Calculated properties

According to r2SCAN, averaged at 300 K, PbGeO3 (Pm-3m) has a mean hole mass of 0.62 mₑ.
At the DFT-r2SCAN level, TlZnMoO4(OH) (P212121) shows a net magnetic moment of 0.00 μB per atom.
At the DFT-r2SCAN level, cubic LiPtSb (F4̄3m, #216) shows a net magnetic moment of 0.00 μB per atom.
According to DFT-r2SCAN, thortveitite-type calcium pyroarsenate has a density of 3.59 g/cm³, an energy above competing phases of 9 meV/atom and a cohesive energy of 4.98 eV/atom.
According to DFT-HSE06, monoclinic AuVO₃ (C2/m, #12) has a theoretical band gap of 1.37 eV.
According to r2SCAN+rVV10, tetragonal ordered TlI₀.₅Br₀.₅ (P4/mmm, #123) has a net magnetic moment of 0.00 μB per atom.
According to r2SCAN+rVV10, AgFeS2 (I-42d) has a mean electron effective mass of 1.40 electron masses.
At the r2SCAN+rVV10 level, orthorhombic In₃P₂SI (Pmn2₁, #31) shows a formation energy of -0.47 eV per atom.
According to r2SCAN, static, by perturbation theory, rhombohedral KCdAs₃O₆ (R3, #146) has a powder's static d of 3.60 pm/V and a static d for like polarisations in the best direction of 5.34 pm/V.
According to DFT-r2SCAN, tetragonal Sc₂Rh₅GeB₂ (P4/mbm, #127) has a highest vibration at Γ, without the longitudinal shift of 537 cm⁻¹, a lowest optical vibration of 100 cm⁻¹ and a frequency of Sc in step with its own copies of 209 cm⁻¹.
According to r2SCAN+rVV10, NaLi3MoO5 (Cc) has a density of 3.71 g/cm³, an energy above competing phases of 33 meV/atom and a cohesive energy of 4.85 eV/atom.
At the DFT-r2SCAN level, cubic Ge₂P (F4̄3m, #216) shows a formation energy of 0.05 eV per atom.